Computed values

Formula, Space group, System, Method, Remark, Surface energy per unit area [J m⁻²]
MnTa₄, I4/m, "(1 1 0)-oriented surface, 5.1 Å slab", DFT-HSE06, doubtful: it includes the strain energy of another functional's geometry, 3.07
AlRu₄Ta₃, R3̄m, "(112̄0)-oriented surface, 8.7 Å slab", DFT-r2SCAN, -, 2.34